Al$_{2}$CN$_{2}$Ti$_{5}$ (No. 166), neutral titanium vacancy (next to 3 C), 40 atoms/cell; hybrid DFT (HSE06); density of states within about 0.4 eV of the Fermi level 0.440 states/eV per atom
MAX-phase V<sub>2</sub>GaC, substitutional niobium impurity at the vanadium site, 1/16 substitution; MVS; density of states within about 0.4 eV of the Fermi level 0.527 states/eV per atom
KMo$_{6}$S$_{8}$ (No. 148), neutral oxygen interstitial, 30 atoms/cell; DFT (r2SCAN); density of states within about 0.4 eV of the Fermi level 0.461 states/eV per atom
La$_{5}$OSn$_{3}$ (No. 193), substitutional carbon impurity at the oxygen site, site fraction 1/4; DFT-LDA; density of states within about 0.4 eV of the Fermi level 0.724 states/eV per atom